With HSE06, we obtain for orthorhombic TiTaSi (space group Fmmm) (in the HfTiSi lattice) a calculated electronic band gap of 0.00 eV.